Calculated properties

gas-phase formation of TaHF₄ and GeH₃F from TaF₅ and GeH₄ via ligand exchange | transition-state theory with Eckart tunneling on r²SCAN-D4//ωB97X-D3(BJ) (remark: not checked against measurements) | log₁₀ of the second-order rate constant (cm³ molecule⁻¹ s⁻¹) in the infinite-pressure limit at 100 °C -26.7 | log₁₀ of the second-order rate constant (cm³ molecule⁻¹ s⁻¹) in the infinite-pressure limit at 200 °C -23.6 | log₁₀ of the second-order rate constant (cm³ molecule⁻¹ s⁻¹) in the infinite-pressure limit at 300 °C -21.7 | log₁₀ of the second-order rate constant (cm³ molecule⁻¹ s⁻¹) in the infinite-pressure limit at 400 °C -20.3
α-cristobalite SiO2(101) with 4.9 single silanols per nm², band of the O-H stretch of hydrogen-bonded OH bonded to Si (one mode per cell) at the reacting site before the step O-HfCl3* + glycol → O-HfCl2(OCH2CH2OH)* + HCl (earlier: HfCl4 binds at O-H and loses Cl as HCl), 1.6 nm² cell | r²SCAN+rVV10 (remark: not checked against measurements) | absolute IR intensity A per cell (E-field perpendicular to the surface) 110 km/mol
wurtzite gallium mononitride, complex formed by Fe on the Ga site and Zn on the Ga site, charge -1, spin 5/2, about Cs symmetry, nucleus: Zn with 4 N at 2.02 to 2.03 Å, part of the defect, 3.17 Å from the atom with the most spin | r²SCAN on HSE06 geometries | ⁶⁷Zn quadrupolar coupling constant C_Q 3.61 MHz | spin density integrated over the atom's Voronoi cell 0.015 electrons
formation of CH₃CH(CH₂)OH* and H* from CH₃CH(CH₃)OH* on the Mo(110) slab with EtCp preadsorbed at a surface density of 2.3 nm⁻², in-plane cell area 1.75 nm² | RPBE//rev-vdW-DF2 | E_TS − E(gas-phase reactant) 2.04 eV
Cu adatom at a close-packed V(110) step | transition-state theory on r²SCAN+rVV10 with PBEsol's prefactor (remark: this method missed its lab check on barriers; the program warned about an electronic state) | hop-over (roll-over) step-descent rate per path at 25 °C 1.1e-05 s⁻¹ | hop-over (roll-over) step-descent rate per path at 100 °C 0.034 s⁻¹ | hop-over (roll-over) step-descent rate per path at 250 °C 310 s⁻¹ | hop-over (roll-over) step-descent rate per path at 400 °C 48000 s⁻¹
HCHO* on Ru(0001) at an acac precoverage of 2.5 nm⁻², 1.59 nm² cell, acac: acetylacetonate | RPBE//rev-vdW-DF2 (remark: the same calculation in rev-vdW-DF2 missed its lab check on clean surfaces; the clean surface's cell may differ in width) | E_ads − E_ads(clean surface), positive if weaker 0.40 eV
Ir(acac)(CO)₂* → Ir(acac)(CO)* + CO* on the Ir(100) surface, acac: acetylacetonate | RPBE//rev-vdW-DF2 (remark: the barrier may be too low, as DFT didn't follow the whole path; it probably has a faster way to split; the top lies below the separated reactants or products) | E_a from the adsorbed reactant -0.42 eV | E_TS − E(gas-phase reactant) -1.45 eV
Sr and Ge co-doped wurtzite AlN (25% and 25% of cation sites, respectively), unstressed, disorder represented by a single Al₂₄Sr₁₂Ge₁₂N₄₈ quasirandom cell | DFT-PBEsol (remark: not checked against measurements) | lattice parameter a 3.346 Å | lattice parameter c 5.256 Å